formula & case & method & remark & result \\
\hline
a-HfO2 with an OH site density of 6.7 sites/nm² & Si2H6 adsorbed, cell footprint 1.19 nm² & r²SCAN+rVV10 & one patch of a glass that a learned potential made & shift in the slab cell's dipole moment caused by adsorption (positive end towards vacuum counted as positive) 0.04 e Å; ZPE correction to the adsorption energy 0.03 eV; ΔS_ads (harmonic, 250 °C, 1 bar) -133 J/(mol K) \\
bare TiN(100) slab & reaction Ru(acac)2(CO)2 → C12H13O6Ru* + H* (by C-H scission, with the H going to the surface's N; Ru(acac)2(CO)2 = bis(acetylacetonato)dicarbonylruthenium), 1.78 nm² surface unit cell, gas-phase pressure of 10 Pa & transition-state theory on rev-vdW-DF2//r²SCAN+rVV10 & this method missed its lab check on sticking probabilities & log10(k_−1/s⁻¹) for the reverse step at 250 °C 8.3 \\
amorphous SiO2 surface with 4.1 F atoms per nm² & reaction F* + Hf(MeCp)2Me(OMe) → OMe* + Hf(MeCp)2MeF (Hf(MeCp)2Me(OMe) = methoxo(methyl)bis(methylcyclopentadienyl)hafnium), 1.45 nm² surface unit cell, gas-phase pressure of 10 Pa & transition-state theory on r²SCAN+rVV10 & this method missed its lab check on sticking probabilities; a higher saddle may lie on the way; an unconfirmed saddle; from a constrained structure, not a true saddle; one patch of a glass that a learned potential made; the adsorbed molecule has a nearly broken bond; the slab has a lower form & log10 of the frequency factor for reaction of the adsorbed molecule in s⁻¹ at 250 °C 13.0; log10 of the surface reaction rate constant relative to the adsorbed state, k in s⁻¹, T = 250 °C 6.5 \\